A neutral B vacancy defect (Vac_{B}) (6-fold site) in hexagonal IrB3 (space group #194) (Ir-rich case, periodic cell with 32 atoms) was studied in r2SCAN+D3(BJ)+SOC, where its formation energy E_f equals 0.69 eV.